{"formula": "α-cristobalite SiO2(101) with 4.9 single silanols per nm²", "case": "band of the C-H stretch of CH bonded to two C and Ir (4 modes per cell) at the reacting site after the step O-H* + Ir(MeCp)(chd) → O-Ir(chd)* + MeCpH (chd = 1,3-cyclohexadiene), 1.6 nm² cell", "xc": "DFT-PBEsol", "remark": "the product may have lower forms", "mean bond distance of the stretching bonds [Å]": 1.097}